Calculated properties

We ran r²SCAN+U shifted to the HSE06 gap on orthorhombic Fe1 K1 Lu1 O3 (space group No. 63) and found that its index of refraction along a at a wavelength of 589 nm is 1.92, its refractive index along the b axis at 589 nm is 1.86 and its refractive index along the c axis at 589 nm is 1.94. We ran r²SCAN+rVV10 shifted to the HSE06 gap on monoclinic Cl2 I1 Y1 (space group No. 12) and found that its n at 589 nm along the indicatrix axis 38° from the crystallographic c axis is 1.84, its real part of the refractive index at 589 nm with the electric field 50° off the a axis is 1.94 and its refractive index along the b axis at 589 nm is 1.95.